## Si, point defect V_{Si}, charge -1, spin 1/2, about C2v symmetry, nucleus: Si with 4 Si at 2.36 to 2.37 Å, 6.12 Å from the atom with the most spin, mean of 2 alike
hybrid DFT (HSE06) results
remark: not the lowest state that a search found; the ground state is unsure
local spin population from Voronoi analysis: 0.014 electrons
s-projected spin magnetization within the atom's PAW sphere: 0.001 electrons
integrated p spin density inside the atomic PAW sphere: 0.005 electrons
d-orbital spin population in the atom's PAW sphere: 0.001 electrons